| Formula | Theory | Remark | Thermochemical threshold at 0 K [eV] |
|---|---|---|---|
| gas-phase electron–MgI(OH) collision process yielding the Mg(OH)⁺ fragment ion, a neutral I atom and 2 free electrons | r²SCAN-D4//ωB97X-D3(BJ) | not checked against measurements | 10.89 |
| capture of a free electron by vapor-phase AsH(SiH₃) with dissociation to AsH⁻ + SiH₃ | PBE0-D3(BJ)//ωB97X-D3(BJ) | not checked against measurements | 1.57 |
| gas-phase dissociative electron attachment e⁻ + HfH(NMe2) → HfH + NMe2⁻ | PBE0-D3(BJ)//ωB97X-D3(BJ) | not checked against measurements; the spin-orbit correction may lower a closed shell slightly too much | 3.68 |
| gas-phase electron–RuCl₂(CO) collision process yielding the RuCl(CO)⁺ fragment ion, a neutral Cl atom and 2 free electrons | ωB97M-V//ωB97X-D3(BJ) | not checked against measurements | 11.85 |
| dissociative electron capture by gaseous TaCl₄(OCH₂CF₃) to give TaCl₃(OCH₂CF₃)⁻ and atomic chlorine | B2GP-PLYP-D3(BJ)//ωB97X-D3(BJ) | not checked against measurements | 2.19 |
| gas-phase dissociative electron attachment e⁻ + IrCp(OH2) → Ir(OH2)⁻ (as loosely held pieces) + Cp | ωB97M-V//ωB97X-D3(BJ) | not checked against measurements; a ground state's spin is unsure | 1.89 |
| the gas-phase dissociative ionization e⁻ + GaH2(OH) → GaH(OH) + H⁺ + 2 e⁻ | ωB97M-V//ωB97X-D3(BJ) | not checked against measurements | 16.79 |
| gas-phase dissociative ionization e⁻ + GaH2(SiMe3) → GaH2⁺ + SiMe3 + 2 e⁻ | CCSD(T)//ωB97X-D3(BJ) | not checked against measurements | 9.98 |